crystal, symmetry, case, theory, density of electronic states g(E) within roughly 0.4 eV on either side of the Fermi level [states/eV per atom]
Ir7Ga, "Fm-3m, No. 225", "nickel atom occupying an iridium lattice site (next to 12 Ir), 14.3% Ni", mBEEF, 1.126